{"compound": "(010)-oriented Hf3CN2 surface", "space_group": "Immm, orthorhombic", "system": "6.9 Å thick film", "method": "DFT-PBEsol", "density of states within about 0.2 eV of the Fermi level [states/eV per atom]": 0.246}
{"compound": "vanadium dioxide(R)", "system": "(001) slab, 7.1 Å thick film", "method": "RPBE", "density of states within about 0.2 eV of the Fermi level [states/eV per atom]": 0.440, "spin polarisation near the Fermi level [%]": 98.10, "largest spin moment on one atom [μB]": 1.099}
{"compound": "MoReSe4", "space_group": "Pmma, orthorhombic", "system": "two-dimensional crystal, 2-layer stack", "method": "DFT-PBE", "density of states within about 0.2 eV of the Fermi level [states/eV per atom]": 0.407}
{"compound": "(10-10)-oriented ReRu surface", "space_group": "R-3m, rhombohedral", "system": "4.7 Å thick film", "method": "vdW-DF-C09", "density of states within about 0.2 eV of the Fermi level [states/eV per atom]": 0.860}
{"compound": "(110)-oriented NbWC2 surface", "space_group": "P4/mmm, tetragonal", "system": "4.4 Å thick film", "method": "DFT-PBE", "density of states within about 0.2 eV of the Fermi level [states/eV per atom]": 0.551}
{"compound": "(100)-oriented ordered W0.2Mo0.8 surface", "space_group": "C2/m, monoclinic", "system": "19.4 Å thick film", "method": "DFT-PBE", "density of states within about 0.2 eV of the Fermi level [states/eV per atom]": 0.699}
{"compound": "Lu2Pd2Pb", "space_group": "P4/mbm", "method": "DFT (LDA)", "density of states within about 0.2 eV of the Fermi level [states/eV per atom]": 0.544}
{"compound": "(010)-oriented ordered PtGe0.5Si0.5 surface", "space_group": "Pmc21, orthorhombic", "system": "12.2 Å thick film", "method": "DFT-PBEsol", "density of states within about 0.2 eV of the Fermi level [states/eV per atom]": 0.437}